Simulation summary

1. zinc-blende SiGe (space group F-43m), Cr migration by the interstitial mechanism, an ordered alloy, path: the lowest for long-range travel, charge +1: HSE06 (remark: a rival form or path lies close; not checked against measurements) volume of migration, defined as +∂Em/∂p 5.0 Å^3, slope of migration energy vs. tensile biaxial strain in the (001) plane -35 meV/%, min. dE_m/dε over orientations (uniaxial stress ∥ [110], tensile ε > 0) -32 meV/%, (∂Em/∂ε)_max over orientations, uniaxial stress along [110], tension positive -2 meV/%
2. bare TiN(100), reaction [C3H7O]* + Ru(EtCp)2 → EtCp* + [C3H7O]Ru(EtCp) (Ru(EtCp)2 = bis(ethylcyclopentadienyl)ruthenium) at a full inhibitor layer of isopropanol (bound by iPrOH → C3H7O* + ½ H2; 5.0 per nm²), 1.78 nm² cell: optB88-vdW//r²SCAN+rVV10 (remark: not checked against measurements; from a constrained structure, not a true saddle) ΔE‡ relative to the separated reactants 8.15 eV